Calculated properties

crystal & space group & system & measured & method & remark & result \\
\hline
AgAuGa₂Se₈ (silver gold gallium selenide) & P-1 & - & - & r²SCAN & - & density of states within about 0.4 eV of the Fermi level 0.350 states/eV per atom \\
Hg5Se4Te & R3m & -1.5% biaxial strain in the (0001) plane & - & SOGGA11 & - & energy relative to the unstrained cell 3.587 meV/atom; mean in-plane stress, positive in tension -1.036 GPa \\
C₆H₈O₄ & P1 & at 4 GPa & - & rMGGAC & doubtful & mean electron mass 2.38 m_e \\
Ni4CuSn2Sb & I4/mmm & - & - & HISS & - & volume 16 Å³/atom \\
laitakarite (Bi₄Se₃) & - & under biaxial strain of -1% in the (10-10) plane & - & r2SCAN+D3(BJ) & - & energy relative to the unstrained cell 1.204 meV/atom; mean in-plane stress, positive in tension -0.625 GPa \\
Hg₂Mg₃S₄Se & R3m & +1.5% [11-20]/[0001] shear strain & - & PET-OMAD-S (machine-learned potential) & - & energy relative to the unstrained cell 0.205 meV/atom; shear stress 0.188 GPa \\
WO₂ (tungsten oxide) & Fm-3m & - & WO2 (P21/c): formation enthalpy -580 kJ/mol (298 K) & r2SCAN+rVV10 & doubtful: it includes the strain energy of another functional's geometry & energy of formation -1.6 eV/atom \\
PbH3BrClF & Pnma & - & - & r2SCAN+D3(BJ) & - & hole mass (harmonic mean over directions) 2.686 m_e \\
TaSe5 & Cmcm & at 3 GPa & - & vdW-DF-cx & - & density of states within about 0.4 eV of the Fermi level 0.359 states/eV per atom \\
SrZrTeO₆ & P312 & at 9 GPa & - & HSE06 & - & onset of strong absorption (10 per μm) 6.090 eV; reflectance at 589 nm 8.505 %; refractive index at 589 nm 1.823; extinction coefficient at 589 nm 0.000; refractive index at 193 nm 2.266; extinction coefficient at 193 nm 0.342 \\
VCo₅Ga₆ intermetallic & Immm & - & - & PBEsol & - & density of states within about 0.4 eV of the Fermi level 0.659 states/eV per atom; spin polarisation near the Fermi level 4.17 %; largest spin moment on one atom 1.480 μB \\
MnFe & P-6m2 & P-6m2 order with 64% unlike pairs & - & r²SCAN & - & volume 13 Å³/atom \\
TiPt₂Se₆ (titanium platinum selenide) & C2/m & fixed ZrPt₂Se₆ cell & - & r2SCAN+rVV10 & - & theoretical smallest direct gap 0.430 eV \\
Hf5S4 & I4/m & - & - & r²SCAN & doubtful & density of states within about 0.2 eV of the Fermi level 0.428 states/eV per atom \\
Mg₅HgSTe₅ & Pmm2 & fixed Cd₅HgSTe₅ cell & - & MVS & - & mean electron mass 0.26 m_e \\
ScAuAg & P4/mmm & - & - & TM & - & theoretical band gap 0.0 eV \\
Cu2CoS3 & Pmmn & -0.5% uniaxial strain along [001] & - & PET-MAD-S 1.6 (machine-learned potential) & - & volume 17 Å³/atom \\
CrNi₆Sb (chromium nickel antimonide) & P4/mmm & ε_[110] = +1.6%, uniaxial & - & PBEsol & - & lattice constant a 3.627 Å; lattice constant c 7.080 Å; density 9.377 g/cm³; mean distance to the nearest neighbour 2.480 Å; shortest distance from Sb to its first shell of neighbours 2.543 Å; longest distance from Sb to its first shell of neighbours 2.612 Å \\
C₁₂H₁₄N₂O₂S₄ & P2₁/c & - & - & HSE06+D3 & - & theoretical band gap 2.2 eV \\
CoPtNiSi₃ (cobalt platinum nickel silicide) & Pmm2 & -3.6% [100] uniaxial strain, lateral dimensions fixed & - & HSE06 & - & density of states within about 0.2 eV of the Fermi level 0.350 states/eV per atom \\
MnNiAl₂ intermetallic & P4/mmm & - & - & HSE06 & doubtful; without LO-TO splitting & top optical phonon 311 cm-1 \\
Sr₂CdO₂I₂ & C2/m & - & - & r2SCAN+rVV10 & - & energy of formation -2.3 eV/atom \\
La₂Ni₄CuSi₃ (lanthanum nickel copper silicide) & P-4m2 & under biaxial strain of -1.5% in the (110) plane & - & SevenNet-0 (machine-learned potential) & - & volume 16 Å³/atom \\
NbMoTe4 & R3m & at 1.5 GPa & - & r2SCAN+rVV10 & - & lattice constant a 3.610 Å; lattice constant c 40.38 Å; density 7.647 g/cm³; mean distance to the nearest neighbour 2.752 Å; mean distance from the Te site to its 3 nearest neighbours 2.752 Å \\